Simulation summary

Within r²SCAN, Cr2Tl (I4/mmm) (remark: without LO-TO splitting) is found to have a top optical phonon of 342 cm⁻¹.
Ni2PbO4 (Fd-3m) was studied in SevenNet-0 (machine-learned potential) (remark: without LO-TO splitting), where its top optical phonon equals 512 cm⁻¹.
Within r²SCAN, IrSb3 (Im-3) (-2.4% biaxial strain in the (111) plane) (remark: without LO-TO splitting) is found to have a top optical phonon of 224 cm⁻¹.
TiTe4 (P4/mcc) was studied in PBEsol (remark: without LO-TO splitting), where its top optical phonon equals 285 cm⁻¹.